Calculated properties

gaseous MoPhCl5, name: pentachloro(phenyl)molybdenum
functional: binary-encounter-Bethe (BEB) theory on Hartree-Fock orbitals with an ωB97M-V threshold
remark: not checked against measurements; Hartree-Fock's electronic state may differ from DFT's
k_ion (Maxwellian electrons, k_BT = 2 eV): 6.3e-16 m³/s
k_ion (Maxwellian electrons, k_BT = 3 eV): 5.5e-15 m³/s
k_ion (Maxwellian electrons, k_BT = 5 eV): 3.8e-14 m³/s
k_ion (Maxwellian electrons, k_BT = 10 eV): 2.1e-13 m³/s

gaseous GaF3(thf), name: trifluoro(tetrahydrofuran)gallium
functional: binary-encounter-Bethe (BEB) theory on Hartree-Fock orbitals with an ωB97M-V threshold
remark: not checked against measurements
k_ion (Maxwellian electrons, k_BT = 2 eV): 6.7e-17 m³/s
k_ion (Maxwellian electrons, k_BT = 3 eV): 9.3e-16 m³/s
k_ion (Maxwellian electrons, k_BT = 5 eV): 9.5e-15 m³/s
k_ion (Maxwellian electrons, k_BT = 10 eV): 7e-14 m³/s

gaseous FeOF, name: fluorooxoiron
functional: binary-encounter-Bethe (BEB) theory on Hartree-Fock orbitals with an ωB97M-V threshold
remark: not checked against measurements; its ionization threshold is unsure; Hartree-Fock's electronic state may differ from DFT's; a ground state's spin is unsure
k_ion (Maxwellian electrons, k_BT = 2 eV): 2.6e-17 m³/s
k_ion (Maxwellian electrons, k_BT = 3 eV): 3.4e-16 m³/s
k_ion (Maxwellian electrons, k_BT = 5 eV): 3.3e-15 m³/s
k_ion (Maxwellian electrons, k_BT = 10 eV): 2.3e-14 m³/s

gaseous GaHF, name: fluorohydridogallium
functional: binary-encounter-Bethe (BEB) theory on Hartree-Fock orbitals with an ωB97M-V threshold
remark: not checked against measurements
k_ion (Maxwellian electrons, k_BT = 2 eV): 1.4e-16 m³/s
k_ion (Maxwellian electrons, k_BT = 3 eV): 9.6e-16 m³/s
k_ion (Maxwellian electrons, k_BT = 5 eV): 5.6e-15 m³/s
k_ion (Maxwellian electrons, k_BT = 10 eV): 2.8e-14 m³/s

gaseous GeHMe, name: hydrido(methyl)germanium
functional: binary-encounter-Bethe (BEB) theory on Hartree-Fock orbitals with an ωB97M-V threshold
remark: not checked against measurements
k_ion (Maxwellian electrons, k_BT = 2 eV): 4.6e-16 m³/s
k_ion (Maxwellian electrons, k_BT = 3 eV): 2.9e-15 m³/s
k_ion (Maxwellian electrons, k_BT = 5 eV): 1.5e-14 m³/s
k_ion (Maxwellian electrons, k_BT = 10 eV): 6.4e-14 m³/s

gaseous RuI(CO)2, name: dicarbonyliodoruthenium
functional: binary-encounter-Bethe (BEB) theory on Hartree-Fock orbitals with an ωB97M-V threshold
remark: not checked against measurements; Hartree-Fock's electronic state may differ from DFT's
k_ion (Maxwellian electrons, k_BT = 2 eV): 7.5e-16 m³/s
k_ion (Maxwellian electrons, k_BT = 3 eV): 4.9e-15 m³/s
k_ion (Maxwellian electrons, k_BT = 5 eV): 2.6e-14 m³/s
k_ion (Maxwellian electrons, k_BT = 10 eV): 1.2e-13 m³/s

gaseous RuMeF, name: fluoro(methyl)ruthenium
functional: binary-encounter-Bethe (BEB) theory on Hartree-Fock orbitals with an ωB97M-V threshold
remark: not checked against measurements; Hartree-Fock's electronic state may differ from DFT's
k_ion (Maxwellian electrons, k_BT = 2 eV): 1.7e-16 m³/s
k_ion (Maxwellian electrons, k_BT = 3 eV): 1.4e-15 m³/s
k_ion (Maxwellian electrons, k_BT = 5 eV): 9.6e-15 m³/s
k_ion (Maxwellian electrons, k_BT = 10 eV): 5.3e-14 m³/s

gaseous InCl2(OSiMe3), name: dichloro(trimethylsiloxo)indium
functional: binary-encounter-Bethe (BEB) theory on Hartree-Fock orbitals with an ωB97M-V threshold
remark: not checked against measurements
k_ion (Maxwellian electrons, k_BT = 2 eV): 3.5e-16 m³/s
k_ion (Maxwellian electrons, k_BT = 3 eV): 3.4e-15 m³/s
k_ion (Maxwellian electrons, k_BT = 5 eV): 2.5e-14 m³/s
k_ion (Maxwellian electrons, k_BT = 10 eV): 1.4e-13 m³/s

gaseous TiCl2(OtBu), name: (tert-butoxo)dichlorotitanium
functional: binary-encounter-Bethe (BEB) theory on Hartree-Fock orbitals with an ωB97M-V threshold
remark: not checked against measurements; Hartree-Fock's electronic state may differ from DFT's
k_ion (Maxwellian electrons, k_BT = 2 eV): 5e-16 m³/s
k_ion (Maxwellian electrons, k_BT = 3 eV): 3.9e-15 m³/s
k_ion (Maxwellian electrons, k_BT = 5 eV): 2.6e-14 m³/s
k_ion (Maxwellian electrons, k_BT = 10 eV): 1.4e-13 m³/s

gaseous Ta(CF3)F4, name: tetrafluoro(trifluoromethyl)tantalum
functional: binary-encounter-Bethe (BEB) theory on Hartree-Fock orbitals with an ωB97M-V threshold
remark: not checked against measurements; Hartree-Fock's electronic state may differ from DFT's
k_ion (Maxwellian electrons, k_BT = 2 eV): 2.3e-17 m³/s
k_ion (Maxwellian electrons, k_BT = 3 eV): 3.2e-16 m³/s
k_ion (Maxwellian electrons, k_BT = 5 eV): 3.9e-15 m³/s
k_ion (Maxwellian electrons, k_BT = 10 eV): 3.6e-14 m³/s

gaseous Zn(OH)(iPr-amd), name: (N,N'-diisopropylacetamidinato)(hydroxo)zinc
functional: binary-encounter-Bethe (BEB) theory on Hartree-Fock orbitals with an ωB97M-V threshold
remark: not checked against measurements
k_ion (Maxwellian electrons, k_BT = 2 eV): 6.7e-16 m³/s
k_ion (Maxwellian electrons, k_BT = 3 eV): 4.8e-15 m³/s
k_ion (Maxwellian electrons, k_BT = 5 eV): 3.1e-14 m³/s
k_ion (Maxwellian electrons, k_BT = 10 eV): 1.7e-13 m³/s

gaseous Hf(SiH3)4, name: tetrakis(silyl)hafnium
functional: binary-encounter-Bethe (BEB) theory on Hartree-Fock orbitals with an ωB97M-V threshold
remark: not checked against measurements; Hartree-Fock's electronic state may differ from DFT's
k_ion (Maxwellian electrons, k_BT = 2 eV): 1.1e-15 m³/s
k_ion (Maxwellian electrons, k_BT = 3 eV): 7.7e-15 m³/s
k_ion (Maxwellian electrons, k_BT = 5 eV): 4.4e-14 m³/s
k_ion (Maxwellian electrons, k_BT = 10 eV): 2e-13 m³/s

gaseous ICN, name: cyanogen iodide
functional: binary-encounter-Bethe (BEB) theory on Hartree-Fock orbitals with an ωB97M-V threshold
remark: not checked against measurements
k_ion (Maxwellian electrons, k_BT = 2 eV): 1.9e-16 m³/s
k_ion (Maxwellian electrons, k_BT = 3 eV): 1.7e-15 m³/s
k_ion (Maxwellian electrons, k_BT = 5 eV): 1.1e-14 m³/s
k_ion (Maxwellian electrons, k_BT = 10 eV): 5.5e-14 m³/s

gaseous Y(NH2)2, name: diamidoyttrium
functional: binary-encounter-Bethe (BEB) theory on Hartree-Fock orbitals with an ωB97M-V threshold
remark: not checked against measurements; Hartree-Fock's electronic state may differ from DFT's
k_ion (Maxwellian electrons, k_BT = 2 eV): 3e-15 m³/s
k_ion (Maxwellian electrons, k_BT = 3 eV): 1.1e-14 m³/s
k_ion (Maxwellian electrons, k_BT = 5 eV): 3.5e-14 m³/s
k_ion (Maxwellian electrons, k_BT = 10 eV): 1.1e-13 m³/s

gaseous O3, name: ozone
functional: binary-encounter-Bethe (BEB) theory on Hartree-Fock orbitals with an ωB97M-V threshold
remark: not checked against measurements; its ionization threshold is unsure; spin-contaminated
k_ion (Maxwellian electrons, k_BT = 2 eV): 1.6e-17 m³/s
k_ion (Maxwellian electrons, k_BT = 3 eV): 2.1e-16 m³/s
k_ion (Maxwellian electrons, k_BT = 5 eV): 2.1e-15 m³/s
k_ion (Maxwellian electrons, k_BT = 10 eV): 1.6e-14 m³/s

gaseous Ir(hfac)(cod), name: (1,5-cyclooctadiene)(hexafluoroacetylacetonato)iridium
functional: binary-encounter-Bethe (BEB) theory on Hartree-Fock orbitals with an ωB97M-V threshold
remark: not checked against measurements; Hartree-Fock's electronic state may differ from DFT's
k_ion (Maxwellian electrons, k_BT = 2 eV): 9.5e-16 m³/s
k_ion (Maxwellian electrons, k_BT = 3 eV): 6.7e-15 m³/s
k_ion (Maxwellian electrons, k_BT = 5 eV): 4.2e-14 m³/s
k_ion (Maxwellian electrons, k_BT = 10 eV): 2.3e-13 m³/s

gaseous Cd(OH)2, name: dihydroxocadmium
functional: binary-encounter-Bethe (BEB) theory on Hartree-Fock orbitals with an ωB97M-V threshold
remark: not checked against measurements
k_ion (Maxwellian electrons, k_BT = 2 eV): 1.3e-16 m³/s
k_ion (Maxwellian electrons, k_BT = 3 eV): 1.2e-15 m³/s
k_ion (Maxwellian electrons, k_BT = 5 eV): 8.2e-15 m³/s
k_ion (Maxwellian electrons, k_BT = 10 eV): 4.6e-14 m³/s

gaseous Ti(MeCp)Br3, name: tribromo(methylcyclopentadienyl)titanium
functional: binary-encounter-Bethe (BEB) theory on Hartree-Fock orbitals with an ωB97M-V threshold
remark: not checked against measurements; Hartree-Fock's electronic state may differ from DFT's
k_ion (Maxwellian electrons, k_BT = 2 eV): 8.3e-16 m³/s
k_ion (Maxwellian electrons, k_BT = 3 eV): 6.5e-15 m³/s
k_ion (Maxwellian electrons, k_BT = 5 eV): 4.1e-14 m³/s
k_ion (Maxwellian electrons, k_BT = 10 eV): 2e-13 m³/s

gaseous ScH3, name: scandium trihydride
functional: binary-encounter-Bethe (BEB) theory on Hartree-Fock orbitals with an ωB97M-V threshold
remark: not checked against measurements; Hartree-Fock's electronic state may differ from DFT's
k_ion (Maxwellian electrons, k_BT = 2 eV): 3.2e-16 m³/s
k_ion (Maxwellian electrons, k_BT = 3 eV): 2.3e-15 m³/s
k_ion (Maxwellian electrons, k_BT = 5 eV): 1.3e-14 m³/s
k_ion (Maxwellian electrons, k_BT = 10 eV): 5.5e-14 m³/s

gaseous TiCl(OH), name: chloro(hydroxo)titanium
functional: binary-encounter-Bethe (BEB) theory on Hartree-Fock orbitals with an ωB97M-V threshold
remark: not checked against measurements; Hartree-Fock's electronic state may differ from DFT's
k_ion (Maxwellian electrons, k_BT = 2 eV): 3.1e-16 m³/s
k_ion (Maxwellian electrons, k_BT = 3 eV): 2.1e-15 m³/s
k_ion (Maxwellian electrons, k_BT = 5 eV): 1.3e-14 m³/s
k_ion (Maxwellian electrons, k_BT = 10 eV): 6.3e-14 m³/s

gaseous GeMe2Br2, name: dibromodimethylgermane
functional: binary-encounter-Bethe (BEB) theory on Hartree-Fock orbitals with an ωB97M-V threshold
remark: not checked against measurements
k_ion (Maxwellian electrons, k_BT = 2 eV): 4.6e-16 m³/s
k_ion (Maxwellian electrons, k_BT = 3 eV): 3.9e-15 m³/s
k_ion (Maxwellian electrons, k_BT = 5 eV): 2.5e-14 m³/s
k_ion (Maxwellian electrons, k_BT = 10 eV): 1.3e-13 m³/s

gaseous TiH3(SH), name: trihydrido(sulfanyl)titanium
functional: binary-encounter-Bethe (BEB) theory on Hartree-Fock orbitals with an ωB97M-V threshold
remark: not checked against measurements; Hartree-Fock's electronic state may differ from DFT's
k_ion (Maxwellian electrons, k_BT = 2 eV): 2.1e-16 m³/s
k_ion (Maxwellian electrons, k_BT = 3 eV): 1.9e-15 m³/s
k_ion (Maxwellian electrons, k_BT = 5 eV): 1.3e-14 m³/s
k_ion (Maxwellian electrons, k_BT = 10 eV): 6.6e-14 m³/s

gaseous HfF4(PH3), name: tetrafluoro(phosphine)hafnium
functional: binary-encounter-Bethe (BEB) theory on Hartree-Fock orbitals with an ωB97M-V threshold
remark: not checked against measurements; Hartree-Fock's electronic state may differ from DFT's
k_ion (Maxwellian electrons, k_BT = 2 eV): 5.9e-17 m³/s
k_ion (Maxwellian electrons, k_BT = 3 eV): 7.3e-16 m³/s
k_ion (Maxwellian electrons, k_BT = 5 eV): 7e-15 m³/s
k_ion (Maxwellian electrons, k_BT = 10 eV): 5.1e-14 m³/s

gaseous Nb(NMe2)4, name: tetrakis(dimethylamido)niobium
functional: binary-encounter-Bethe (BEB) theory on Hartree-Fock orbitals with an ωB97M-V threshold
remark: not checked against measurements; Hartree-Fock's electronic state may differ from DFT's
k_ion (Maxwellian electrons, k_BT = 2 eV): 3.4e-15 m³/s
k_ion (Maxwellian electrons, k_BT = 3 eV): 1.5e-14 m³/s
k_ion (Maxwellian electrons, k_BT = 5 eV): 6.5e-14 m³/s
k_ion (Maxwellian electrons, k_BT = 10 eV): 2.8e-13 m³/s